First-principles data

Calculations on V(Hf)⁰ in orthorhombic Hf₃O₃N₂ in Cmc2₁ with r²SCAN yield a M_tot(with vacancy) − M_tot(pristine) of 0.00 Bohr magnetons.

With r²SCAN, we obtain for V(N)⁰ in orthorhombic CaHf₃N₄ in Cmmm a M_tot(with vacancy) − M_tot(pristine) of 0.00 Bohr magnetons.

With r²SCAN, we obtain for a neutral O vacancy in Y2Ge2O7 in C2/m a M_tot(with vacancy) − M_tot(pristine) of 0.00 Bohr magnetons.

Calculations on a neutral O vacancy in Cu2WMoO8 in P-1 with PBEsol yield a M_tot(with vacancy) − M_tot(pristine) of 0.51 Bohr magnetons.